Calculated properties

Calculations on a (100)-oriented Pd<sub>3</sub>In<sub>2</sub>As surface (space group Cmc2<sub>1</sub>, No. 36) (thickness t = 11.6 Å) with r2SCAN (remark: doubtful: it includes the strain energy of another functional's geometry) yield a surface energy of 1.07 J/m2. With PBEsol+D3, we obtain for CsPo (space group P6<sub>3</sub>/mmc, No. 194) (remark: without LO-TO splitting) a highest zone-center phonon frequency of 68 cm-1. With PBEsol, we obtain for the neutral Pt<sub>i</sub> defect in Sr<sub>8</sub>PtBi<sub>5</sub> (space group I-4, No. 82) (28-site supercell) a density of states within about 0.4 eV of the Fermi level of 0.301 states/eV per atom. With LDA, we obtain for a (101)-oriented ScMo<sub>2</sub>Al<sub>4</sub> surface (space group I4/mmm, No. 139) (thickness t = 16.5 Å) a density of states within about 0.2 eV of the Fermi level of 0.545 states/eV per atom. With r2SCAN, we obtain for Ge substituting for Al (site 4 of 5) in GaAl5P5As (space group P3m1) (1 in 20) (remark: doubtful: the moment doesn't fit the electron count, so bands are partly filled on this k-mesh) a net spin moment of the cell of 0.775 μB and a largest spin moment on one atom of 0.100 μB. With optB86b-vdW, we obtain for N substituting for O in CaOF (space group C2/m) (25% N) a net spin moment of the cell of 1 μB and a largest spin moment on one atom of 0.434 μB. Calculations on the neutral V<sub>Mg</sub> defect (next to 2 Ag, 5 La, 4 Mg and 1 Pt) in Mg<sub>4</sub>La<sub>2</sub>PtAg (space group Amm2, No. 38) (32-atom supercell, elemental reference states) with r2SCAN yield a formation energy of 1.48 eV. With PBEsol, we obtain for a (100)-oriented VWMoGe<sub>6</sub> surface (space group Fmm2, No. 42) (thickness t = 7.0 Å) a surface energy of 1.88 J/m2. With HSE06, we obtain for a (110)-oriented Hf<sub>2</sub>FeIn surface (space group P4/mmm, No. 123) (thickness t = 6.4 Å) a work function of 4.21 eV. With r2SCAN+D3(BJ), we obtain for WMo<sub>2</sub>S<sub>5</sub>Te (space group Cm, No. 8) a hole mass (harmonic mean over directions) of 0.844 m_e. Calculations on BaAg2BiAs (space group P4/nmm) with r2SCAN (remark: without LO-TO splitting) yield a highest zone-center phonon frequency of 198 cm-1. With PBEsol, we obtain for a (001)-oriented FeB-type LaSi surface (thickness t = 12.0 Å) a density of states within about 0.2 eV of the Fermi level of 0.940 states/eV per atom. Calculations on SrLa<sub>2</sub>P (space group R3m, No. 160) with r2SCAN yield a volume of 40.3 Å³/atom. With MGGAC, we obtain for a neutral O interstitial in Sc4ZrCu (space group P4/mmm) (24-atom cell) a density of states within about 0.4 eV of the Fermi level of 0.982 states/eV per atom. With HSE06, we obtain for a (100)-oriented Ti<sub>5</sub>PtZn<sub>2</sub> surface (space group I4/mmm, No. 139) (thickness t = 9.5 Å) a density of states within about 0.2 eV of the Fermi level of 0.857 states/eV per atom. Calculations on the neutral O<sub>i</sub> defect in CoPt<sub>5</sub> (space group Amm2, No. 38) (36-site supercell) with PBEsol yield a density of states within about 0.4 eV of the Fermi level of 1.340 states/eV per atom, a spin polarisation near the Fermi level of -28.62 % and a largest spin moment on one atom of 2.099 μB.